First-principles data

According to GGA-PBEsol, the (010) surface of Nb2WVO8 (Cmm2) (10.2 Å film) (remark: not the ground state) has a work function of 4.29 eV.
At the GGA-PBEsol level, a film, in (110) orientation, of ScAu2In (about 7 Å thick, with Pd for the outermost Au) shows a work function of 4.05 eV.
At the GGA-PBEsol level, the (10-10) surface of MoIr (R-3m) (4.7 Å film) shows a work function of 4.89 eV.
At the GGA-PBE level, the (10-10) surface of CuNiTe2 (P-3m1) (3.6 Å film) shows a work function of 4.52 eV.
At the GGA-PBE level, HfZrN2 (010) (No. 12) (4.8 Å film) shows a work function of 3.45 eV.
According to GGA-PBEsol, Ti2NbCN2 (001) (No. 71) (18.3 Å film) has a work function of 3.29 eV.
At the r²SCAN level, a 2D form of HfTiS2Se2 (No. 10) (1 layer) shows a work function of 5.62 eV.
According to GGA-PBE, TiTaGe2Si2 (110) (No. 22) (8.4 Å film) has a work function of 4.29 eV.
According to r2SCAN+rVV10, Fe3Co2Ni (11-20) (No. 164) (6.0 Å film) has a work function of 4.99 eV.
According to DFT-LDA, the (10-10) surface of Mg2CdO3 (P-3m1) (7.9 Å film) has a work function of 3.93 eV.
At the GGA-PBE level, WMoN2 (11-20) (No. 187) (8.5 Å film) shows a work function of 4.38 eV.
At the GGA-PBEsol level, an As_{S} center (next to 2 Mo and 1 Nb) in a sheet of NbMoS4 (12.5% As) (remark: doubtful) shows a work function of 5.94 eV.